Simulation summary

1. fcc Ir (Fm$\bar{3}$m), vacancy-mediated palladium diffusion on the iridium sublattice, path: the lowest for long-range travel: DFT-r2SCAN (remark: the same calculation in PBEsol missed its lab check) activation volume for migration (positive when the barrier increases with pressure) 3.6 Å³, minimum ∂E$_m$/∂ε$_{biax}$ over orientations, (111) plane, tensile strain positive -164 meV/%, strain derivative of the migration barrier for biaxial strain in the (111) plane (tensile positive), maximum over orientations -88 meV/%, (∂E$_m$/∂ε)_min over orientations, uniaxial stress along [100], tension positive -191 meV/%, maximum strain derivative of the migration barrier over orientations, uniaxial stress along [100] (tensile strain positive) 48 meV/%
2. diamond-cubic Ge, interstitial phosphorus diffusion, path: the lowest for long-range travel, charge +1: DFT-r2SCAN (remark: a rival form or path lies close; this method missed its lab check) activation volume for migration (positive when the barrier increases with pressure) -2.7 Å³, minimum ∂E$_m$/∂ε$_{biax}$ over orientations, (001) plane, tensile strain positive -19 meV/%, strain derivative of the migration barrier for biaxial strain in the (001) plane (tensile positive), maximum over orientations 67 meV/%, (∂E$_m$/∂ε)_min over orientations, uniaxial stress along [110], tension positive -60 meV/%, maximum strain derivative of the migration barrier over orientations, uniaxial stress along [110] (tensile strain positive) 71 meV/%
3. cubic O$_3$Y$_2$ (Ia$\bar{3}$), interstitial sodium diffusion, path: the lowest for long-range travel, charge +1: DFT-r2SCAN (remark: a rival form or path lies close; not checked against measurements) activation volume for migration (positive when the barrier increases with pressure) 3.7 Å³, minimum ∂E$_m$/∂ε$_{biax}$ over orientations, (001) plane, tensile strain positive -50 meV/%, strain derivative of the migration barrier for biaxial strain in the (001) plane (tensile positive), maximum over orientations -12 meV/%, (∂E$_m$/∂ε)_min over orientations, uniaxial stress along [110], tension positive -60 meV/%, maximum strain derivative of the migration barrier over orientations, uniaxial stress along [110] (tensile strain positive) 38 meV/%
4. cubic Mo (Im$\bar{3}$m), interstitial nitrogen diffusion, path: the lowest for long-range travel: DFT-r2SCAN (remark: the same calculation in PBEsol missed its lab check) activation volume for migration (positive when the barrier increases with pressure) 1.5 Å³, minimum ∂E$_m$/∂ε$_{biax}$ over orientations, (110) plane, tensile strain positive -51 meV/%, strain derivative of the migration barrier for biaxial strain in the (110) plane (tensile positive), maximum over orientations 18 meV/%, (∂E$_m$/∂ε)_min over orientations, uniaxial stress along [100], tension positive -43 meV/%, maximum strain derivative of the migration barrier over orientations, uniaxial stress along [100] (tensile strain positive) 48 meV/%
5. wurtzite AlN, vacancy-mediated iron diffusion on the aluminum sublattice, path: the lowest for long-range travel within one plane, charge -3: DFT-r2SCAN (remark: a rival form or path lies close; not checked against measurements) activation volume for migration (positive when the barrier increases with pressure) -3.0 Å³
6. monoclinic HfO2 (P21/c), Zr migration by the interstitial mechanism, path: the lowest for long-range travel along one line, charge +4: DFT-PBEsol (remark: a rival form or path lies close; not checked against measurements) activation volume for migration (positive when the barrier increases with pressure) 8.8 Å³, rate of change of the diffusion barrier with equibiaxial tensile strain in the (001) plane 38 meV/%, strain derivative of the migration barrier for uniaxial stress along [100] (tensile strain positive) -76 meV/%
7. quartz-type GeO$_2$, interstitial nitrogen diffusion, path: the lowest for long-range travel, charge -1: DFT-HSE06 (remark: a rival form or path lies close; not checked against measurements) activation volume for migration (positive when the barrier increases with pressure) -10.6 Å³, rate of change of the diffusion barrier with equibiaxial tensile strain in the (001) plane 66 meV/%, (∂E$_m$/∂ε)_min over orientations, uniaxial stress along [100], tension positive 1 meV/%, maximum strain derivative of the migration barrier over orientations, uniaxial stress along [100] (tensile strain positive) 51 meV/%
8. zincblende GeSi (F$\bar{4}$3m), interstitial potassium diffusion, an ordered alloy, path: the lowest for long-range travel, charge +1: DFT-HSE06 (remark: a rival form or path lies close; not checked against measurements) activation volume for migration (positive when the barrier increases with pressure) 3.5 Å³, rate of change of the diffusion barrier with equibiaxial tensile strain in the (001) plane -24 meV/%, (∂E$_m$/∂ε)_min over orientations, uniaxial stress along [110], tension positive -79 meV/%, maximum strain derivative of the migration barrier over orientations, uniaxial stress along [110] (tensile strain positive) 56 meV/%
9. Cu (Fm-3m), Mg migration by the vacancy mechanism, path: the lowest for long-range travel, on Cu's site, paired with a vacancy of Cu: RPBE (remark: the same calculation in PBEsol missed its lab check) activation volume for migration (positive when the barrier increases with pressure) 1.9 Å³, minimum ∂E$_m$/∂ε$_{biax}$ over orientations, (111) plane, tensile strain positive -24 meV/%, strain derivative of the migration barrier for biaxial strain in the (111) plane (tensile positive), maximum over orientations -14 meV/%, (∂E$_m$/∂ε)_min over orientations, uniaxial stress along [100], tension positive -56 meV/%, maximum strain derivative of the migration barrier over orientations, uniaxial stress along [100] (tensile strain positive) 34 meV/%
10. 4H-CSi, interstitial tantalum diffusion, path: the lowest for long-range travel within one plane, charge 0: DFT-r2SCAN (remark: a rival form or path lies close; not checked against measurements) activation volume for migration (positive when the barrier increases with pressure) 3.8 Å³
11. Ag (Fm-3m), Ti migration by the vacancy mechanism, path: the lowest for long-range travel, on Ag's site, paired with a vacancy of Ag: DFT-r2SCAN (remark: a rival form or path lies close; a doubtful electronic state; the same calculation in PBEsol missed its lab check) activation volume for migration (positive when the barrier increases with pressure) 2.5 Å³, minimum ∂E$_m$/∂ε$_{biax}$ over orientations, (111) plane, tensile strain positive -35 meV/%, strain derivative of the migration barrier for biaxial strain in the (111) plane (tensile positive), maximum over orientations 0 meV/%, (∂E$_m$/∂ε)_min over orientations, uniaxial stress along [100], tension positive -48 meV/%, maximum strain derivative of the migration barrier over orientations, uniaxial stress along [100] (tensile strain positive) 20 meV/%
12. c-Si, vacancy-mediated carbon diffusion on the silicon sublattice, path: the lowest for long-range travel, charge -1: DFT-HSE06 (remark: a rival form or path lies close; the same calculation in r2SCAN missed its lab check) activation volume for migration (positive when the barrier increases with pressure) -8.7 Å³, minimum ∂E$_m$/∂ε$_{biax}$ over orientations, (001) plane, tensile strain positive -197 meV/%, strain derivative of the migration barrier for biaxial strain in the (001) plane (tensile positive), maximum over orientations 301 meV/%, (∂E$_m$/∂ε)_min over orientations, uniaxial stress along [110], tension positive -186 meV/%, maximum strain derivative of the migration barrier over orientations, uniaxial stress along [110] (tensile strain positive) 275 meV/%
13. wurtzite GaN (P6$_3$mc), interstitial oxygen diffusion, path: the lowest for long-range travel within one plane, charge 0: DFT-PBEsol (remark: a rival form or path lies close; not checked against measurements) activation volume for migration (positive when the barrier increases with pressure) -0.2 Å³, rate of change of the diffusion barrier with equibiaxial tensile strain in the (001) plane -128 meV/%, (∂E$_m$/∂ε)_min over orientations, uniaxial stress along [100], tension positive -58 meV/%, maximum strain derivative of the migration barrier over orientations, uniaxial stress along [100] (tensile strain positive) -13 meV/%
14. diamond (C), interstitial zirconium diffusion, path: the lowest for long-range travel, charge 0: DFT-r2SCAN (remark: depends on the cell's size; this method missed its lab check) activation volume for migration (positive when the barrier increases with pressure) -0.9 Å³, minimum ∂E$_m$/∂ε$_{biax}$ over orientations, (001) plane, tensile strain positive -276 meV/%, strain derivative of the migration barrier for biaxial strain in the (001) plane (tensile positive), maximum over orientations 547 meV/%, (∂E$_m$/∂ε)_min over orientations, uniaxial stress along [110], tension positive -393 meV/%, maximum strain derivative of the migration barrier over orientations, uniaxial stress along [110] (tensile strain positive) 317 meV/%
15. monoclinic O$_2$Zr (P2$_1$/c), vacancy-mediated titanium diffusion on the zirconium sublattice, path: the lowest for long-range travel along one line, charge -4: DFT-HSE06 (remark: a rival form or path lies close; not checked against measurements) activation volume for migration (positive when the barrier increases with pressure) 1.9 Å³, rate of change of the diffusion barrier with equibiaxial tensile strain in the (001) plane -125 meV/%, strain derivative of the migration barrier for uniaxial stress along [100] (tensile strain positive) -10 meV/%
16. rock-salt TiN (Fm-3m), In migration by the vacancy mechanism, path: the lowest for long-range travel, on Ti's site, paired with a vacancy of Ti: RPBE (remark: a rival form or path lies close; not checked against measurements) activation volume for migration (positive when the barrier increases with pressure) 7.4 Å³, minimum ∂E$_m$/∂ε$_{biax}$ over orientations, (001) plane, tensile strain positive -260 meV/%, strain derivative of the migration barrier for biaxial strain in the (001) plane (tensile positive), maximum over orientations -151 meV/%, (∂E$_m$/∂ε)_min over orientations, uniaxial stress along [100], tension positive -106 meV/%, maximum strain derivative of the migration barrier over orientations, uniaxial stress along [100] (tensile strain positive) -17 meV/%
17. alpha-Al2O3 (R-3c), Zn migration by the interstitial mechanism, path: the lowest for long-range travel, charge +2: DFT-PBEsol (remark: a rival form or path lies close; not checked against measurements) activation volume for migration (positive when the barrier increases with pressure) 9.1 Å³, rate of change of the diffusion barrier with equibiaxial tensile strain in the (001) plane 16 meV/%, (∂E$_m$/∂ε)_min over orientations, uniaxial stress along [100], tension positive -16 meV/%, maximum strain derivative of the migration barrier over orientations, uniaxial stress along [100] (tensile strain positive) 24 meV/%
18. alpha-quartz SiO2 (P3221), F migration by the interstitial mechanism, path: the lowest for long-range travel along one line, charge -1: DFT-PBEsol (remark: a rival form or path lies close; not checked against measurements) activation volume for migration (positive when the barrier increases with pressure) -5.9 Å³, rate of change of the diffusion barrier with equibiaxial tensile strain in the (001) plane 42 meV/%, (∂E$_m$/∂ε)_min over orientations, uniaxial stress along [100], tension positive -2 meV/%, maximum strain derivative of the migration barrier over orientations, uniaxial stress along [100] (tensile strain positive) 28 meV/%
19. HfZrO4 (Pc), B migration by the interstitial mechanism, an ordered alloy, path: the lowest for long-range travel along one line, charge +3: DFT-PBEsol (remark: a rival form or path lies close; not checked against measurements) activation volume for migration (positive when the barrier increases with pressure) -0.7 Å³, rate of change of the diffusion barrier with equibiaxial tensile strain in the (001) plane -20 meV/%, strain derivative of the migration barrier for uniaxial stress along [100] (tensile strain positive) -6 meV/%
20. MnP-type NiSi (Pnma), vacancy-mediated boron diffusion on the silicon sublattice, path: the lowest for long-range travel along one line: DFT-r2SCAN (remark: a rival form or path lies close; not checked against measurements) activation volume for migration (positive when the barrier increases with pressure) 3.1 Å³, rate of change of the diffusion barrier with equibiaxial tensile strain in the (001) plane -3 meV/%, strain derivative of the migration barrier for uniaxial stress along [100] (tensile strain positive) -41 meV/%
21. beta-Ga2O3 (C2/m), F migration by the vacancy mechanism, path: the lowest for long-range travel along one line, on O's site, paired with a vacancy of O, charge +1: DFT-r2SCAN (remark: a rival form or path lies close; not checked against measurements) activation volume for migration (positive when the barrier increases with pressure) 4.5 Å³, rate of change of the diffusion barrier with equibiaxial tensile strain in the (001) plane -127 meV/%, strain derivative of the migration barrier for uniaxial stress along [100] (tensile strain positive) 108 meV/%
22. CuAu-I ordered As$_2$GaIn, interstitial sodium diffusion, an ordered alloy, path: the lowest for long-range travel within one plane, charge +1: DFT-HSE06 (remark: a rival form or path lies close; not checked against measurements) activation volume for migration (positive when the barrier increases with pressure) 3.4 Å³, rate of change of the diffusion barrier with equibiaxial tensile strain in the (001) plane -10 meV/%, minimum strain derivative of the migration barrier over orientations, for tensile strain under uniaxial stress along [100] of the tetragonal cell -33 meV/%, highest slope of migration energy versus tensile strain among orientations, uniaxial stress along [100] (tetragonal axes) 23 meV/%
23. zincblende AsGa, interstitial titanium diffusion, path: the lowest for long-range travel, charge +1: DFT-PBEsol (remark: the same calculation in r2SCAN missed its lab check) activation volume for migration (positive when the barrier increases with pressure) 14.1 Å³, minimum ∂E$_m$/∂ε$_{biax}$ over orientations, (001) plane, tensile strain positive -67 meV/%, strain derivative of the migration barrier for biaxial strain in the (001) plane (tensile positive), maximum over orientations -67 meV/%, (∂E$_m$/∂ε)_min over orientations, uniaxial stress along [110], tension positive -33 meV/%, maximum strain derivative of the migration barrier over orientations, uniaxial stress along [110] (tensile strain positive) -33 meV/%
24. hcp Ti, vacancy-mediated copper diffusion on the titanium sublattice, path: the lowest for long-range travel within one plane: RPBE (remark: a rival form or path lies close; the same calculation in PBEsol missed its lab check) activation volume for migration (positive when the barrier increases with pressure) 2.6 Å³, rate of change of the diffusion barrier with equibiaxial tensile strain in the (001) plane -56 meV/%, (∂E$_m$/∂ε)_min over orientations, uniaxial stress along [100], tension positive -41 meV/%, maximum strain derivative of the migration barrier over orientations, uniaxial stress along [100] (tensile strain positive) 31 meV/%